DFT results

formula	symmetry	case	functional	remark	E_strain [meV atom⁻¹]
Al3AsSb2	#156	+3% biaxial strain parallel to (11-20), zero out-of-plane strain	PBE0	doubtful: it includes the strain energy of another functional's geometry	32.88